{"formula": "CdMg4S4Se", "sg": "I-4m2", "case": "-3% biaxial strain in the (110) plane", "xc": "PET-OMat-S (machine-learned potential)", "volume per atom [Å³ per atom]": 23.9}
{"formula": "MgCdPd3Si", "sg": "R3m", "xc": "r²SCAN", "volume per atom [Å³ per atom]": 16.2}